Within TM, the point defect Ge_Si in La4Si2Sb (space group I-42d) (sublattice concentration 1/8) is found to have a D(E) averaged from about 0.4 eV below to about 0.4 eV above E_F of 0.721 states/eV per atom.
A 2D form of W2HfO8 (space group P-3m1) (2-layer slab) was studied in HSE06+D3, where its calculated bandgap equals 5.3 eV.
the Ga2Pd6Sc(010) surface (space group C2/m) (film 6.7 angstroms in thickness) was studied in DFT (r2SCAN), where its mean nearest-neighbour distance equals 2.534 Å, its film thickness t from the outermost nuclear positions equals 4.747 Å and its shortest interatomic distance equals 2.445 Å.
Within hybrid DFT (HSE06), LaRhGa (space group P-62m) is found to have a calculated bandgap of 0.0 eV.
The neutral point defect H_i in AgPt5Si (space group P4/mmm) (28-atom supercell, referenced to the pure elements) was studied in PET-OMAD-S (machine-learned potential), where its formation enthalpy equals -0.1 eV.
the SnPtSc2(010) surface (space group P2_1/m) (film 4.4 angstroms in thickness) was studied in DFT (PBEsol), where its workfunction equals 3.9 eV.
Within DFT (r2SCAN), Zr5S2 (space group P-1) is found to have a D(E) averaged from about 0.4 eV below to about 0.4 eV above E_F of 0.645 states/eV per atom.
Within DFT (r2SCAN), Ni6PdCo2 (space group C2/m) is found to have a magnetization M of 0.9 μ_B/atom.
The neutral point defect V_Ge in CoNbGe (space group F-43m) (48-atom supercell) was studied in DFT (PBEsol) (remark: doubtful: the moment doesn't fit the electron count, so bands are partly filled on this k-mesh), where its net spin magnetisation per cell equals 1.623 Bohr magnetons and its maximum atom-resolved spin moment equals 0.088 Bohr magnetons.
Co2CrTi (space group P4/mmm) was studied in r2SCAN+rVV10 (remark: doubtful), where its D(E) averaged from about 0.4 eV below to about 0.4 eV above E_F equals 0.416 states/eV per atom, its spin polarization near E_F equals 65.50 % and its maximum atom-resolved spin moment equals 2.427 Bohr magnetons.
Bi3GaAg3S8 (space group R-3m) was studied in hybrid DFT (HSE06), where its D(E) averaged from about 0.4 eV below to about 0.4 eV above E_F equals 0.231 states/eV per atom.
Within vdW-DF2, Hf2PtS2Te2Se2 (space group Cm) is found to have a D(E) averaged from about 0.4 eV below to about 0.4 eV above E_F of 0.361 states/eV per atom.
Ag2RhBr6 (space group P-31m) was studied in r2SCAN+D3(BJ), where its unit cell dimension a equals 6.779 Å, its unit-cell parameter c equals 6.023 Å, its ρ equals 5.528 g/cm³, its mean nearest-neighbour distance equals 2.557 Å and its mean interlayer d-spacing equals 6.023 Å.
Within BEEF-vdW, Nb3Se4 (space group P6_3/m) is found to have a D(E) averaged from about 0.4 eV below to about 0.4 eV above E_F of 0.470 states/eV per atom.
Ba2SeTe (space group R-3m) was studied in DFT (PBEsol), where its E_form equals -1.9 eV/atom.
Within DFT (PBEsol), Sn6PdPt2 (space group P-3m1) (remark: without LO-TO splitting) is found to have a highest optical phonon frequency at Γ of 153 cm-1.
Within DFT (PBEsol), the Mo2NbTi(110) surface (space group Fm-3m) (film 8.9 angstroms in thickness) is found to have a surface energy of 2.5 J/m².
Within DFT (LDA), the neutral point defect Ni_Al in Al2AgNi (space group P4/mmm) (32-atom supercell) is found to have a D(E) averaged from about 0.4 eV below to about 0.4 eV above E_F of 0.332 states/eV per atom.
Within PET-OMat-S (machine-learned potential), Ti substituting for Mo in 2H-MoTe2 (space group P63/mmc) (1 in 8) (remark: doubtful: it includes the strain energy of another functional's geometry) is found to have a substitution energy of -0.6 eV.
Within HSEsol, the neutral point defect V_Pd in PdNb3Ti4 (space group Pmmm) (32-atom supercell) is found to have a D(E) averaged from about 0.4 eV below to about 0.4 eV above E_F of 1.157 states/eV per atom.
Within DFT (r2SCAN), the WTi2(110) surface (space group I4/mmm) (film 11.3 angstroms in thickness) is found to have a D(E) averaged from about 0.2 eV below to about 0.2 eV above E_F of 1.570 states/eV per atom.
Within MACE-MPA-0 (machine-learned potential), a neutral Co-on-Ga antisite (site 2 of 3) in Y4CoGa3 (space group Pmm2) (32-atom cell, from the pure elements) is found to have a formation enthalpy of 1.2 eV.
Within MACE-MPA-0 (machine-learned potential), the point defect In_Ag in Ag2Pd4La (space group I4/mmm) (sublattice concentration 1/8) is found to have a substitution energy of -1.2 eV.
the Cu2AgCo3(11-20) surface (space group P3m1) (film 7.7 angstroms in thickness) was studied in optB88-vdW (remark: doubtful: the cells may differ in a second way, such as a distortion that only some of them made, so their differences needn't come from the stated change), where its workfunction equals 4.1 eV.